Simulation summary

Calculations on Se (Pmma, #51) ((001)-plane biaxial strain: +3%) with LDA (VWN) yield a DOS within ~0.2 eV of E_F of 0.514 states/eV per atom and an average Fermi velocity of 9.400 10⁵ m/s.